DFT results

Within HSE, a Li atom occupying a Fe lattice site (Li_{Fe}) in L12-ordered Fe3Pt (1 in 24) is found to have a net spin moment of the cell of 75 μB and a largest spin moment on one atom of 3.439 μB.
Within GGA-PBEsol, the (11-20) surface of BaRhPd2Ga4 (space group R-3m) (6.4 Å film) is found to have a work function of 3.83 eV.